Computed values

When FeGaB glass (atomic ratio Fe:Ga:B = 59:6:35) is calculated with r²SCAN (remark: a learned potential made the glass), the specific heat capacity in the harmonic approximation at 100 K is 0.222 J g⁻¹ K⁻¹, the specific heat capacity in the harmonic approximation at 150 K is 0.333 J g⁻¹ K⁻¹, the specific heat capacity in the harmonic approximation at 200 K is 0.408 J g⁻¹ K⁻¹, the specific heat capacity in the harmonic approximation at 250 K is 0.459 J g⁻¹ K⁻¹, the specific heat capacity in the harmonic approximation at 300 K is 0.494 J g⁻¹ K⁻¹ and the specific heat capacity in the harmonic approximation at 400 K is 0.536 J g⁻¹ K⁻¹.

When ZrY glass (atomic ratio Zr:Y = 51:49) is calculated with r²SCAN (remark: a learned potential made the glass; some cells are partly ordered), the specific heat capacity in the harmonic approximation at 500 K is 0.274 J g⁻¹ K⁻¹ and the specific heat capacity in the harmonic approximation at 600 K is 0.275 J g⁻¹ K⁻¹.

We ran r²SCAN with HSE06's shift on GeSiSeS glass (atomic ratio Ge:Si:Se:S = 23:11:40:26) (remark: a learned potential made the glass; this method failed a lab check: Tauc gap, between like materials) and found that its calculated band gap energy by the Tauc method is 1.742 eV.

We ran r²SCAN on amorphous C36Si29H26N9 at 1.934 g/cm³ (remark: a learned potential made the glass) and found that its static k value is 6.787.